Computed values

mBEEF gives BaBe2As2 in #139 a hole effective mass mh* harmonically averaged over directions of 0.213 m0.
r2SCAN predicts that CaInAlTe4 in #125 has a hole effective mass mh* harmonically averaged over directions of 0.531 m0 and a frequency of the highest optical mode at Γ in the computed cell of 329.6 cm-1.
GFN1-xTB (tight binding) predicts that SnSi4C5 in I-4m2 (remark: doubtful) has a hole effective mass mh* harmonically averaged over directions of 0.825 m0.
PBEsol predicts that ordered MgS0.25Se0.5Te0.25 in #115 (remark: doubtful) has a hole effective mass mh* harmonically averaged over directions of 0.673 m0.
r2SCAN+SOC predicts that SnGe5N8 in F-43m has a hole effective mass mh* harmonically averaged over directions of 0.934 m0.
MS0 gives Ca2AsCl in #123 a hole effective mass mh* harmonically averaged over directions of 0.245 m0.
TASK gives BeCdSe2 in Pmn21 (remark: doubtful) a hole effective mass mh* harmonically averaged over directions of 0.768 m0.
PBEsol+D3 gives K2AgSbO4 in #82 (remark: doubtful) a hole effective mass mh* harmonically averaged over directions of 9.310 m0.